First-principles data

formula & case & theory & remark & nuclear quadrupole coupling constant C_Q of ¹⁷O [MHz] \\
\hline
InGaZnO$_4$ (amorphous, low density, 4.75 g/cm³) & O atom (bonded to 1 In, 1 Ga and 2 Zn; 3.89 Å from the defect) at interstitial H (charge -1; as a hydroxyl; nearest metals Ga at 2.4 Å, Zn at 2.5 Å, In at 2.5 Å, Zn at 3.0 Å and In at 3.0 Å) & LAK on r²SCAN geometries & such values missed their lab check; a learned potential made the glass; it may ionize in a larger cell; metals trap two of the electrons, and in HSE06 such forms are almost never as stable as charge +1 & -2.54 \\